Formula  Symmetry  Functional  Calculated band gap E$_{g}$ [eV]
Na$_{3}$Cu$_{3}$P$_{2}$  R$\bar{3}$m  r²SCAN+rVV10  0.48
Rb$_{2}$PbGeBr$_{6}$  Pc  HSE06  3.25
PbFCl-type CaHBr  -  r²SCAN  4.63
Na$_{3}$Ge$_{2}$Cl$_{7}$  P1  HSE06  4.57